Calculated properties

1. cobalt (Fm3̄m, No. 225), ferromagnetic phase: RPBE net magnetization 1.71 Bohr magnetons per atom [observed: saturation moment per atom = 1.7 μB (close-packed cubic)]